First-principles data

When a vacuum-separated Hf0.5Zr0.5O2 (001) slab containing 6 cation planes and constructed from the non-centrosymmetric orthorhombic structure (space group Pca2_1) (polar axis c, Hf and Zr in alternate planes, with 2 H2O taken up on each face per 26 Å² cell, faces named by its polarization as cut) is calculated with PBEsol on r2SCAN+rVV10 geometries (remark: not checked against measurements; the film left that phase as it relaxed, and what it became depends on the search; sensitive to the arrangement of H), the vacuum-level shift on going from the negatively to the positively polarised face is -0.43 eV.